Calculated properties

Calculations on CC(O)CHC(O)O adsorbed on Pt(111) with rev-vdW-DF2 yield a shortest bond from adsorbate C to surface Pt of 1.97 Å, a shortest bond from adsorbate O to surface Pt of 2.12 Å, a longest C-C bond length within the adsorbate of 1.52 Å, a longest C-O bond length within the adsorbate of 1.29 Å and a C-H bond length within the adsorbate of 1.10 Å.